Calculated properties

According to r2SCAN+rVV10, a freestanding (010)-oriented ZrO₂ thin film 6 cation layers thick, cut from the ferroelectric orthorhombic Pca2_1 phase (polar along c, 1 × (2 N in place of 3 O) on each face of the 27 Å² cell) (remark: not checked against measurements) has a deviation of the cation interplanar spacing d_1,2 from its bulk value (planes indexed from the surface, averaged over the two film surfaces) of -10.0 %, a deviation of the cation interplanar spacing d_2,3 from its bulk value (planes indexed from the surface, averaged over the two film surfaces) of -0.1 % and a deviation of the cation interplanar spacing d_3,4 from its bulk value (planes indexed from the surface, averaged over the two film surfaces) of -1.0 %.